crystal  space group  system  functional  remark  result
gas-phase reaction IrH(PF3)4 → IrH(PF3)3 + PF3  -  -  PBE0-D3(BJ)  not checked against measurements  bond dissociation enthalpy at 298 K 176.8 kJ/mol; reaction entropy at 298 K and 1 bar 202 J/(mol K)
gas-phase reaction Co(allyl)(CO)3 → Co(allyl)(CO)2 + CO  -  -  CCSD(T)//PBE0-D3(BJ)  a large T1 diagnostic  bond dissociation enthalpy at 298 K 107.9 kJ/mol
amorphous Si$_3$N$_4$ with surface densities of 4.3 NH$_2$ and 4.3 NH per nm²  -  reaction Hhfac → hfac* + H* (by O-H scission, opening one of the surface's Si-N bonds; Hhfac = hexafluoroacetylacetone (enol)), in-plane cell area 1.16 nm²  r2SCAN+rVV10  one patch of a glass that a learned potential made; the slab has a lower form  H-N distance at the transition state (a bond that the reaction forms) 1.01 Å; O-Si distance at the transition state (a bond that the reaction forms) 1.75 Å; O-H distance at the transition state (a bond that the reaction breaks) 2.01 Å; N-Si distance at the transition state (a bond that the reaction breaks) 2.65 Å; lower bound on the transition state's imaginary frequency 122 cm-1
bare Ru(0001)  -  full inhibitor layer of butanoic acid (bound by nPrCOOH → C4H7O2* + ½ H2), 1.57 nm² cell, 6.3 molecules per nm²  r2SCAN+rVV10  this method missed its lab check on layers' densities and losses  mean reaction energy per molecule -1.76 eV; reaction energy of putting back the most weakly held molecule -1.66 eV
gas-phase dissociative ionization e⁻ + Si(OMe)3(OCH2CF3) → Si(OMe)3 + OCH2CF3⁺ (rearranged) + 2 e⁻  -  -  PBE0-D3(BJ)//ωB97X-D3(BJ)  not checked against measurements  thermochemical threshold energy at 0 K 13.08 eV
ZrOs2  P63/mmc  r2SCAN structure  r2SCAN + Boltzmann transport with a constant relaxation time  this method missed its lab check on Hall coefficients for a constant mean free path  ordinary weak-field Hall coefficient at 295 K (negative if electron-like) (field along a) 2.47 ×10⁻¹⁰ m³/C; ordinary weak-field Hall coefficient at 295 K (negative if electron-like) (field along c) -6.81 ×10⁻¹⁰ m³/C; ordinary weak-field Hall coefficient at 295 K (negative if electron-like) (averaged over directions) -0.623 ×10⁻¹⁰ m³/C
a-TiO$_2$ (4.1 OH/nm²)  -  reaction O-[C6H11]* + HfCl4 → O-HfCl3* + [C6H11]Cl at a full inhibitor layer of 3-hexyne (bound by hexyne + H* → C6H11*; 2.7 per nm²), in-plane cell area 1.46 nm²  r2SCAN+rVV10  an unconfirmed saddle; one patch of a glass that a learned potential made  Bader charge of the reacting O atom at the transition state -1.08 e; Bader charge of the reacting C atom at the transition state 0.24 e; Bader charge of the reacting Hf atom at the transition state 2.50 e; Bader charge of the reacting Cl atom at the transition state -0.22 e
Cu self-diffusion along the coincidence interface of Cu(111) with two sheets of graphene  -  matched at 12:13 surface cells, rotated by 16.1°, graphene strained by -1.5% and -1.5%  RPBE+D4  the same calculation in r2SCAN missed its lab check; an idealized interface; its dispersion energy is unsure  activation energy including any defect formation (along [-101]) 1.41 eV; activation energy including any defect formation (along [1-21]) 1.41 eV; activation energy in the easiest direction minus the bulk's -1.11 eV
CH$_2$OH(ads) → CH$_2$(ads) + OH(ads) on RuAl(100) with Al termination  -  -  harmonic transition-state theory on optB88-vdW//rev-vdW-DF2  the same calculation in rev-vdW-DF2 missed its lab check on barriers  log10 of the forward rate constant in s⁻¹ (200 °C) 9.2; log10 of the forward rate constant in s⁻¹ (300 °C) 10.0; log10 of the forward rate constant in s⁻¹ (400 °C) 10.6; log10 of the backward rate constant in s⁻¹ (300 °C, per site at unit coverages) 1.2
cubic RhAl  Pm-3m  (100) slab, outer planes as cut: Al/Rh/Al/Rh at depths of 0.0/1.5/3.0/4.5 Å  r2SCAN+rVV10//rev-vdW-DF2  not checked against measurements  surface energy (at mid-range chemical potentials) 3.08 J/m²
the reaction AlH(CH3)Cl* → Al(CH3)Cl* + H* on Al-terminated Al3Ta(110)  -  -  r2SCAN+rVV10//rev-vdW-DF2  this method puts whole depositions too far uphill  reaction energy (each species adsorbed separately) 0.70 eV
In$_2$O$_3$ in the amorphous state  -  O atom (bonded to 4 In at 2.15 to 2.19 Å), no defects, quench #1  r2SCAN with semicore states  such values missed their lab check; a learned potential made the glass  quadrupole coupling C_Q of ¹⁷O 2.30 MHz